Task: estimate the r2SCAN+rVV10 result for free-standing 2H-MoS2 monolayer with Pd at the Mo site (remark: such values missed their lab check).
Answer: acceptor level (0/−1) below Ec 0.40 eV

Task: estimate the HSE06 result for an O vacancy in amorphous In-Ga-Sn-Zn oxide (In:Ga:Sn:Zn = 2:1:1:2) (mean over 3 sites with 1 In + 1 Ga + 2 Zn around the O site) (remark: a learned potential made the glass; not checked against measurements; the RPA puts such levels lower in energy; some of its traps are shallow in r2SCAN, and may ionise in a larger cell).
Answer: transition level (+2/0) below Ec -0.64 eV, EC − ε(+2/0) after any downhill hop in each charge state -0.88 eV and thermodynamic +2/0 transition level measured down from the CBM, both charges on a single site -0.43 eV

Q: What does HSE06 give for self-trapped holes (a peroxide at charge +2) in amorphous In-Ga oxide (In:Ga = 1:5) (on atoms within a few Å of an O site at the top of the valence band, originally bonded to Ga at 1.85 Å, Ga at 1.90 Å, In at 2.23 Å) (remark: a learned potential made the glass; not checked against measurements, and a related check on crystals missed; one site in one model)?
A: The transition level (+2/0) below Ec is 2.26 eV and the transition level (+2/0) above Ev is 1.01 eV.

Q: What does DD-PBE0 give for O interstitial in amorphous Ga-Zn-O (Ga:Zn = 1:2) (at a site where it rests at charge 0 as a peroxide ion, with O bonded to Ga at 1.86 Å, Zn at 2.09 Å, and O bonded to Zn at 1.91 Å, Zn at 2.12 Å) (remark: a learned potential made the glass; not checked against measurements, and a related check on crystals missed; a single hole may be bound too weakly; one site in one model; includes a lasting rearrangement of the glass; a lower form of another sort isn't counted)?
A: The acceptor level (0/−1) below Ec is 1.52 eV, the double acceptor level (−1/−2) below Ec is 2.21 eV, the acceptor level (0/−1) above Ev is 2.47 eV and the double acceptor level (−1/−2) above Ev is 1.77 eV.

Task: estimate the HISS result for oxygen vacancy in amorphous In–Sn–O (In:Sn = 1:1) (mean over sites) (remark: a learned potential made the glass; not checked against measurements; some of its traps are shallow in r2SCAN, and may ionise in a larger cell).
Answer: transition level (+2/0) below Ec -0.10 eV, EC − ε(+2/0) after any downhill hop in each charge state -0.20 eV and thermodynamic +2/0 transition level measured down from the CBM, both charges on a single site 0.21 eV

Q: What does DD-PBE0 give for interstitial H in amorphous In-Sn oxide (In:Sn = 9:1) (mean over samples) (remark: a learned potential made the glass; not checked against measurements)?
A: The (+1/-1) CTL below the CBM (minimum-energy site for each charge, hydridic H only at -1) is -1.20 eV.

Q: What does HISS give for interstitial O in amorphous InGaZnO4 of low density (5.24 g/cm³) (at a site where it rests at charge 0 as a peroxide ion, with O bonded to Ga at 1.93 Å, Zn at 2.25 Å, In at 2.48 Å, and O bonded to Zn at 2.11 Å, In at 2.15 Å, Zn at 2.38 Å) (remark: a learned potential made the glass; not checked against measurements, and a related check on crystals missed; a single hole may be bound too weakly; one site in one model; includes a lasting rearrangement of the glass; a lower form of another sort isn't counted)?
A: The double acceptor level (−1/−2) below Ec is 2.23 eV and the double acceptor level (−1/−2) above Ev is 1.31 eV.